[DFT-r2SCAN] S substituting for Si at the tetragonal WSi₂(110)/Ti-terminated TiN(111) coincidence interface, one solute atom per 0.71 nm², matched at 4:9 surface cells, rotated by 0.2°, TiN strained by 1.2% and 0.4% (remark: not checked against measurements; an idealized interface, with no sites tried inside the TiN; the conductor would break within itself first): solute energy on the TiN fracture surface minus that on a substitutional site in bulk WSi₂ = -4.73 eV
[DFT-r2SCAN] Si on the W site at the coincidence interface between tetragonal WSi₂(110) and Ta-terminated TaN(0001) in the WC structure, one antisite atom per 0.71 nm², matched at 4:9 surface cells, rotated by 0.2°, TaN strained by 3.1% and 2.3% (remark: not checked against measurements; an idealized interface, with no sites tried inside the TaN; the host has moments that may be an artifact; the conductor would break within itself first): surface segregation energy of an antisite defect in bulk WSi₂ to the WSi₂ fracture surface, negative if bound = -4.80 eV